Calculations on Ta on Mo's site beside a vacancy of Te in free-standing monolayer 2H-MoTe2 with dielectric-dependent range-separated hybrid r²SCAN (remark: such values missed their lab check) yield a (1+/0) CTL above the VBM of 0.11 eV, a (1+/0) CTL below the CBM of 1.80 eV, a Fermi-level position of the +1/0 charge-state transition, with the vacuum level as zero of -5.29 eV, a (0/1-) CTL above the VBM of 0.77 eV, a (0/1-) CTL below the CBM of 1.13 eV and a Fermi-level position of the 0/-1 charge-state transition, with the vacuum level as zero of -4.63 eV. Calculations on titanium vacancy in free-standing single-layer TiS₃ with rev-vdW-DF2 (remark: the same atoms are lower as another defect; such values missed their lab check) yield a (0/1-) CTL above the VBM of 0.50 eV, a (0/1-) CTL below the CBM of -0.20 eV and a Fermi-level position of the 0/-1 charge-state transition, with the vacuum level as zero of -5.08 eV. With HSE06 hybrid DFT, we obtain for a H interstitial (Hᵢ) in zincblende BN (global-minimum configuration found for each charge state) (remark: not checked against measurements) a (0/1-) CTL above the VBM of 3.96 eV, a pressure coefficient of ε(0/-1) − E_V of -3 meV/GPa and a pressure coefficient of the depth of the (0/-1) charge transition level below the conduction band edge of 7 meV/GPa. With r2SCAN meta-GGA, we obtain for a defect pair of a P-on-Si substitution and an O-on-C substitution (P_Si–O_C) in 4H-SiC (global-minimum configuration found for each charge state) (remark: not checked against measurements) a (2+/1+) CTL above the VBM of 0.59 eV, a pressure coefficient of ε(+2/+1) − E_V of 5 meV/GPa and a pressure coefficient of the depth of the (+2/+1) charge transition level below the conduction band edge of -3 meV/GPa. With DD-RSH-CAM, we obtain for an Au interstitial (Auᵢ) in MgO (remark: a lower state may be missing; spin-orbit coupling matters here, and is left out; less sure for a partly filled d or f shell; a charge may not be stable; the host's gap may be too wide; the guest may have taken a host atom's site; this method missed its lab check) a (0/1-) CTL above the VBM of 6.63 eV and a (0/1-) CTL below the CBM of 1.90 eV. Calculations on a Hg-on-Si substitution (Hg_Si) in quartz (SiO₂) (P3₂21, #154) (N↑ − N↓ equivalent to 0 μB at q = 0 and 1 μB at q = -1, higher-lying local minimum at q = -1) with HSE06 hybrid DFT yield a (0/1-) CTL above the VBM of 3.18 eV and a (0/1-) CTL below the CBM of 4.64 eV. Calculations on La interstitial in a-Al₂O₃ (energetically preferred site of each cell, arithmetic mean over cells) with r2SCAN meta-GGA (remark: not checked against measurements; a learned potential made the glass; charge or spin leaves the guest in some cells; a charge between them is left out, as it didn't stay on the guest) yield a (3+/1+) CTL above the VBM of 3.15 eV. With DD-RSH-CAM + a hydrogenic model with r²SCAN's band mass, we obtain for a Zr-on-Zn substitution (Zr_Zn) in rhombohedral GaInZnO₄ (R3m, #160) (remark: less sure for a partly filled d or f shell; the host's gap may be too wide) a (2+/1+) CTL above the VBM of 4.36 eV, a (2+/1+) CTL below the CBM of 0.11 eV, a (1+/0) CTL above the VBM of 4.44 eV and a (1+/0) CTL below the CBM of 0.03 eV. Calculations on a Cl-on-O substitution (Cl_O) in tetragonal ZrO₂ with r²SCAN with HSE06 band edges (remark: the host's gap may be too narrow; the carriers probably lie mostly on the host's atoms; this method missed its lab check) yield a (1+/1-) CTL above the VBM of 5.14 eV and a (1+/1-) CTL below the CBM of 0.57 eV. With dielectric-dependent range-separated hybrid r²SCAN, we obtain for Au_Se in free-standing monolayer InSe (remark: such values missed their lab check) a (0/1-) CTL above the VBM of 2.58 eV, a (0/1-) CTL below the CBM of 0.60 eV and a Fermi-level position of the 0/-1 charge-state transition, with the vacuum level as zero of -4.37 eV. Calculations on a K-on-Sn substitution (K_Sn) in rutile SnO₂ with HSE06 hybrid DFT (remark: the host's gap may be too narrow) yield a (1+/0) CTL above the VBM of 0.60 eV, a (1+/0) CTL below the CBM of 2.26 eV, a (0/1-) CTL above the VBM of 1.19 eV, a (0/1-) CTL below the CBM of 1.67 eV, a (1-/2-) CTL above the VBM of 1.47 eV and a (1-/2-) CTL below the CBM of 1.39 eV. Experiment gives ZnO (P63mc) a defect level below the conduction band of 0.063 eV (for In, donor, dilute limit) and a defect level below the conduction band of 63.2 meV (for In, donor, Zn site). With HSE06 + a hydrogenic model with r²SCAN's band mass, we obtain for an In-on-Zn substitution (In_Zn) in ZnO (remark: the host's gap may be too narrow; this method missed its lab check) a (1+/0) CTL above the VBM of 2.51 eV and a (1+/0) CTL below the CBM of 0.03 eV. With G₀W₀@r²SCAN + r²SCAN relaxation energies, we obtain for a Hf-on-Al substitution (Hf_Al) in CuAu-I Ga₀.₅Al₀.₅As (ordered alloy) (remark: spin-orbit coupling matters here, and is left out; less sure for a partly filled d or f shell; not converged with the cell's size; not checked against measurements) a (1+/0) CTL above the VBM of 1.61 eV. Calculations on an Er-on-La substitution (Er_La) in hexagonal La₂O₃ (P-3m1, #164) with r²SCAN with HSE06 band edges (remark: r2SCAN misplaces the host's 4f levels; the carriers may be the host's own; a charge may not be stable; the host's gap may be too narrow; the carriers probably lie mostly on the host's atoms) yield a (2+/0) CTL above the VBM of 0.84 eV and a (2+/0) CTL below the CBM of 4.44 eV. Measurements on Si (Fd-3m) find a defect level below the conduction band of 0.07 eV (single crystal, for O, oxygen donor, shallower level, DLTS). Calculations on a substitutional O dopant (O_Si) in Si (global-minimum configuration found for each charge state) with DD-r²SCAN yield a (1+/0) CTL above the VBM of 0.03 eV, a pressure coefficient of ε(+1/0) − E_V of -59 meV/GPa and a pressure coefficient of the depth of the (+1/0) charge transition level below the conduction band edge of 42 meV/GPa. Calculations on a Ta interstitial (Taᵢ) in ZnTe with r²SCAN+rVV10 with HSE06 band edges (remark: a lower state may be missing; spin-orbit coupling matters here, and is left out; less sure for a partly filled d or f shell; a charge may not be stable) yield a (0/1-) CTL above the VBM of 2.24 eV and a (0/1-) CTL below the CBM of 0.08 eV.